Within SevenNet-0 (machine-learned potential), pyrite-type platinum dibismuthide is found to have an enthalpy of formation of -0.24 eV/atom.
Within r2SCAN, O8 Ti1 V3 [P2/m, monoclinic] (remark: doubtful: it includes the strain energy of another functional's geometry) is found to have an enthalpy of formation of -2.79 eV/atom.